DFT results

cubic perovskite barium titanium oxide was studied in HSE06, where its computed minimum direct band gap equals 3.30 eV. In the lab, it shows a band gap of 3.41 eV (thermal gap from high-temperature equilibrium conductivity (above 600 C), conductivity minimum vs PO2).
Ba2Mn2Sb2O (No. 194) was studied in HSE06, where its computed minimum direct band gap equals 1.61 eV.
YCrTeO6 (No. 163) was studied in HSE06, where its computed minimum direct band gap equals 4.64 eV.
PbCu2SiS4 (No. 154) was studied in HSE06, where its computed minimum direct band gap equals 2.55 eV.
Within HSE06, lithium lutetium sulfide (LiLuS2) (No. 166) is found to have a computed minimum direct band gap of 4.26 eV.
potassium copper arsenide (K3Cu3As2) (No. 166) was studied in HSE06, where its computed minimum direct band gap equals 2.05 eV.
Within HSE06, intermetallic Cs2PdBi2 (No. 63) is found to have a computed minimum direct band gap of 1.29 eV, a mass density of 6.19 g/cm³ and an energy above the convex hull of competing phases of -59 meV atom⁻¹.
BaPb(BO3)2 (R-3) was studied in r²SCANh, where its computed minimum direct band gap equals 4.00 eV, its mass density equals 5.65 g/cm³ and its energy above the convex hull of competing phases equals -3 meV atom⁻¹.
Within HSE06, silicon monoselenide (SiSe) (No. 63) is found to have a computed minimum direct band gap of 0.62 eV.
rubidium tungstate (Rb2WO4) (No. 12) was studied in HSE06, where its computed minimum direct band gap equals 6.31 eV.
neodymium palladium oxide (Nd2Pd2O5) (No. 84) was studied in HSE06 (remark: 4f levels left out), where its computed minimum direct band gap equals 3.06 eV.
CuAlP2Se6 (No. 146) was studied in HSE06, where its computed minimum direct band gap equals 1.93 eV.